the aqueous cleavage of the Mo-O bond of MoO2(OH)-OMoO2OH (a cluster model of MoO3) by water (helped by NH3), 3 further explicit waters, etchant at 1 mol/L, hydrolysis by ωB97M-V/SMD//B3LYP-D4 (remark: this method missed its lab check; the change with temperature is unreliable; the metal has fewer neighbors than in many solids, so may react far more easily than its film; the metal may hold too few waters; ωB97M-V's barriers on metals are below measured ones; forms with a further bridge, which can be much lower, were left out) → Gibbs free energy of activation ΔG‡ at 80 °C for the greatest climb from the reactants or any previously reached minimum 31.8 kJ mol⁻¹, log10(k_Eyring/s⁻¹) per bond at 80 °C with 1 mol/L etchant 8.2
Ge-Ge bond cleavage by HF in the germanium cluster model GeF3-GeH3 in water, associative attack at 1 molar etchant, with 3 more water molecules included explicitly by ωB97M-V/SMD//B3LYP-D4 (remark: this method missed its lab check; the change with temperature is unreliable; ωB97M-V's barriers for Ge and SiGe are far above those from measured etch rates) → Gibbs free energy of activation ΔG‡ at 80 °C for the greatest climb from the reactants or any previously reached minimum 195.8 kJ mol⁻¹, log10(k_Eyring/s⁻¹) per bond at 80 °C with 1 mol/L etchant -16.1
aqueous cleavage of the Si-B bond of SiH2(OH)-BH3⁻ (a cluster model of boron-doped silicon) by OH⁻, extra explicit H2O: 3, etchant: 1 mol/L, pathway: direct, no adduct by ωB97M-V/SMD//B3LYP-D4 (remark: this method missed its lab check; the change with temperature is unreliable; continuum solvation is poor at so high a charge) → Gibbs free energy of activation ΔG‡ at 80 °C for the greatest climb from the reactants or any previously reached minimum 170.3 kJ mol⁻¹, log10(k_Eyring/s⁻¹) per bond at 80 °C with 1 mol/L etchant -12.3
In–O bond cleavage in the indium silicate cluster model [In(OH)3–OSi(OH)3]⁻ by aqueous HF, explicit solvation by 3 further H2O, 1 mol dm⁻³ etchant, mechanism in which the metal first coordinates the new ligand by ωB97M-V/SMD//B3LYP-D4 (remark: this method missed its lab check; the change with temperature is unreliable; the metal has fewer neighbors than in many solids, so may react far more easily than its film; the metal may hold too few waters; ωB97M-V's barriers on metals are below measured ones; forms with a further bridge, which can be much lower, were left out) → Gibbs free energy of activation ΔG‡ at 80 °C for the greatest climb from the reactants or any previously reached minimum 40.9 kJ mol⁻¹, log10(k_Eyring/s⁻¹) per bond at 80 °C with 1 mol/L etchant 6.8